Simulation summary

Formula; Symmetry; System; Theory; avg. 1NN radial relaxation around the defect (+ outward, − inward) [Å]; Maximum atomic displacement in the host lattice [Å]
Co2IrRh; I-4m2; neutral vacant Co site (site 2 of 2), 36-atom cell; r2SCAN; -0.018; 0.056
ordered Cd0.25Zn0.75S0.5Se0.5; P-4m2; neutral vacant Zn site (next to 4 Se), 32-atom cell; r2SCAN; -0.108; 0.112
Y8NSe3S3; R-3m; neutral S vacancy, 30-atom cell; r2SCAN; -0.032; 0.056
ordered MoS1.75Te0.25; P3m1; neutral vacant S site (site 3 of 7), 36-atom cell; r²SCAN+D3(BJ); 0.005; 0.099
Au4AgZn2Al; R-3m; neutral Au vacancy (8-fold site), 32-atom cell; r2SCAN; -0.108; 0.225
Cr4HfMo; F-43m; neutral vacant Cr site, 24-atom cell; r2SCAN; -0.040; 0.053
ordered Rb1.5K0.5NaBi; P3m1; neutral vacant Bi site (site 2 of 2), 32-atom cell; r2SCAN; 0.181; 0.183
Li2ThTl2S4; C2/m; neutral Li-on-Th antisite, 36-atom cell; r2SCAN; 0.003; 0.993